Within r²SCAN+rVV10, CsRb<sub>2</sub>PbBr<sub>5</sub> in Immm is found to have an average volume per atom of 42.2 A^3/atom.
RbCuPS<sub>4</sub> in I4/mcm was studied in r²SCAN+rVV10, where its average volume per atom equals 28.2 A^3/atom.